Calculated properties

Formula & Case & Functional & Remark & Result \\
\hline
H$_{3}$O⁺-assisted acid hydrolysis of the B–N bond of B(NH$_{2}$)$_{2}$–NHB(NH$_{2}$)$_{2}$ in water, a cluster representation of boron nitride & 3 added explicit waters, c(etchant) = 1 mol/L, along the associative path & ωB97M-V/SMD//B3LYP-D4 & this method missed its lab check & electronic energy of the reactant complex relative to the separated reactants -89.8 kJ/mol; electronic energy of the first transition state relative to the separated reactants (B-O forms) -62.8 kJ/mol; electronic energy of the first intermediate relative to the separated reactants (adduct) -77.7 kJ/mol; electronic energy of the second transition state relative to the separated reactants (H transfer) -64.1 kJ/mol; electronic energy of the second intermediate relative to the separated reactants (adduct) -108.9 kJ/mol; electronic energy of the third transition state relative to the separated reactants (H transfer) -98.1 kJ/mol \\
the aqueous cleavage of the Si-O bond of Si(OH)2F-OSi(OH)3 (a cluster model of SiO2) by H3PO4 & 4 further explicit waters, etchant at 1 mol/L, associative path & ωB97M-V/SMD//B3LYP-D4 & this method missed its lab check & electronic energy of the reactant complex relative to the separated reactants -71.2 kJ/mol; electronic energy of the first transition state relative to the separated reactants (Si-O forms and H transfer) -48.4 kJ/mol; electronic energy of the first intermediate relative to the separated reactants (adduct) -62.7 kJ/mol; electronic energy of the second transition state relative to the separated reactants (H transfer) -16.7 kJ/mol; electronic energy of the second intermediate relative to the separated reactants (adduct) -28.3 kJ/mol; electronic energy of the third transition state relative to the separated reactants (Si-O breaks) -28.4 kJ/mol \\